{"compound": "LaMgNi₂Ge₂", "space_group": "P-3m1, no. 164", "system": "(10-12) facet", "method": "PET-MAD", "MLIP molecular adsorption energy of NH₃ (MLIP-relaxed structures) [eV]": -0.94}
{"compound": "Li₂MnSnO₄", "space_group": "I-4m2, no. 119", "system": "(100) facet", "method": "PET-MAD", "MLIP molecular adsorption energy of NH₃ (MLIP-relaxed structures) [eV]": -1.34}
{"compound": "Sc₅Ge₂", "space_group": "C2/c, no. 15", "system": "(111) facet", "method": "PET-MAD", "MLIP molecular adsorption energy of NH₃ (MLIP-relaxed structures) [eV]": -1.22}
{"compound": "Ti₃SnO", "space_group": "Cmcm, no. 63", "system": "(130) facet", "method": "PET-MAD", "MLIP molecular adsorption energy of NH₃ (MLIP-relaxed structures) [eV]": -1.13}